Calculated properties

triclinic B₂TeS₂ (No. 1) by r2SCAN+rVV10 → magnetic moment 0.00 μB per atom
tetragonal BaTaNS₂ (No. 99) by r2SCAN+rVV10 → magnetic moment 0.00 μB per atom
hexagonal NbWFe₄ (No. 186) by GGA-PBEsol → magnetic moment 0.24 μB per atom
monoclinic RbNiMoO₄F (No. 15) by r²SCAN → magnetic moment 0.00 μB per atom